First-principles data

Formula; System; Method; Remark; Binding energy of the Cl 2p3/2 photoemission line (zero at the Fermi level, calibrated using one measured line) [eV]
clean Co(0001); Cl atom (bonded to W, and to Co of the surface) of intact adsorbed WCl5, at a coverage of 1.19/nm²; RPBE ΔSCF on r2SCAN+rVV10 geometries; its lab check passed, but had no case like this; 198.81
bare (001) surface of C54-TiSi2; Cl atom (bonded to Ti of the surface) of reacted WCl5 (split into Cl4W (on Si and Ti) and Cl (on Ti)), at a coverage of 0.64/nm²; RPBE ΔSCF on r2SCAN+rVV10 geometries; "its lab check passed, but had no case like this; the thin slab distorts; the surface is metastable, as it has a lower form; other products may be lower"; 198.09